Computed values

In–N bond rupture by aqueous HF2⁻ attack on the [In(OH)3–NH2]⁻ cluster used to model InN in alkali, 3 further explicit waters, etchant at 1 mol/L, a path on which the metal first binds the new group by LC-ωPBE-D3(BJ)/SMD//B3LYP-D4 (remark: this method missed its lab check; continuum solvation is poor at so high a charge; includes the metal's uptake of water; the metal may hold too few waters) -> relative free energy of the product complex (PC) at 25 °C, with the sum of the isolated reactants set to zero -52.9 kJ mol⁻¹
an isolated pair of neutral Be atoms, lowest electronic state found by scalar-relativistic r2SCAN -> HOMO eigenvalue at an interatomic distance of 0.25 Å -8.76 eV, HOMO eigenvalue at an interatomic distance of 0.3 Å -8.07 eV, HOMO eigenvalue at an interatomic distance of 0.35 Å -7.57 eV, HOMO eigenvalue at an interatomic distance of 0.4 Å -7.21 eV, HOMO eigenvalue at an interatomic distance of 0.45 Å -6.92 eV, HOMO eigenvalue at an interatomic distance of 0.5 Å -6.70 eV
gaseous Zn(OAc)2, name: bis(acetato)zinc by PBE0-D3(BJ)//ωB97X-D3(BJ) (remark: not checked against measurements) -> vertical IE 10.19 eV, adiabatic ionization energy (AIE) including structural rearrangement of the cation 9.74 eV, adiabatic electron affinity (AEA) 0.48 eV, VDE of the anion 2.08 eV
GaN in the NaCl (B1) structure containing 12.5% zinc and 4.17% molybdenum on the metal sites, stress-free, one quasi-random Ga40Zn6Mo2N48 cell by HSE06 on r2SCAN+rVV10 geometries (remark: not checked against measurements) -> VBO vs. wurtzite phase, anion-site alignment -0.41 eV, CBO with respect to the wurtzite phase (anion-aligned, positive if higher than in wurtzite) -0.01 eV